First-principles data

Task: estimate the r2SCAN+rVV10//rev-vdW-DF2 result for solid Si8H8O12 (SMILES O1[SiH]2O[SiH]3O[SiH]4O[SiH]1O[SiH]1O[SiH](O2)O[SiH](O3)O[SiH](O4)O1) (molecular crystal, space group R-3, 1 formula unit per primitive cell) (remark: the same calculation in rev-vdW-DF2 missed its lab check on differences between like compounds; melting and decomposition are ignored).
Answer: base-10 logarithm of the vapor pressure in Pa at 25 °C -5.4, base-10 logarithm of the vapor pressure in Pa at 125 °C -0.2, base-10 logarithm of the vapor pressure in Pa at 175 °C 1.5, base-10 logarithm of the vapor pressure in Pa at 225 °C 2.9 and subl. temp. (VP = 1 mmHg) 468 K

Task: estimate the r2SCAN ΔSCF result for an O atom (of a hydroxyl; neighbours Zn at 1.95 Å (which has 4 O), In at 2.11 Å (6 O), In at 2.41 Å (6 O); H at 0.979 Å; 0.98 Å from the defect) at interstitial H (charge +1; as a hydroxyl; nearest metals Zn at 2.3 Å, Zn at 2.5 Å, In at 2.5 Å, In at 2.6 Å and In at 2.8 Å) in amorphous InGaZnO4 (a-InGaZnO4) (remark: a learned potential made the glass; without the cell's charged background, about 0.2 eV higher per unit of positive charge).
Answer: oxygen 1s core-level binding energy minus its mean value in the film without defects 1.07 eV

Q: What does hybrid DFT (HSE06) give for F on O's site next to Mg on In's site in bixbyite In2O3 [Ia-3] (charge +1, spin 1/2, on the In site with 6 O at a mean 2.18 Å, about C1 symmetry, nucleus: F with 1 Mg at 2.14 Å and 3 In at 2.23 to 2.42 Å, part of the defect, 3.02 Å from the atom with the most spin)?
A: The Voronoi spin population of the atom is 0.001 electrons and the local p-channel spin population (PAW-sphere projection) is 0.001 electrons.

Q: What does DFT (r2SCAN) give for interstitial H at the coincidence interface of B20 CoSi(001) with Ru(0001) (Γ = 1/0.96 atoms/nm², 5:15 interface supercell, twisted by 11.6°, Ru lattice strained 2.5% and -1.4%) (remark: this method missed its lab check; an idealized interface, with no sites tried inside the Ru; the host has moments that may be an artifact; the interface was relaxed in a higher electronic state; the conductor would break within itself first)?
A: The solute-induced change in the work of separation per solute atom in the Rice-Wang model, solute on the CoSi side after fracture (negative = embrittling) is -0.49 eV and the W_sep(segregated) − W_sep(clean) per unit area, solute on the CoSi fracture surface is -0.08 J/m^2.